HfNb2C3 [P-3m1] by r2SCAN -> net magnetic moment μ 0.00 μ_B/atom
Rh₄Cu₂P₃ [P3̄m1, no. 164] by r2SCAN -> net magnetic moment μ 0.00 μ_B/atom
SrCu4Sn2 [I4/mcm] by r2SCAN -> net magnetic moment μ 0.00 μ_B/atom
Mn₂CrTiS₆ [C2, no. 5] by r2SCAN -> net magnetic moment μ 0.00 μ_B/atom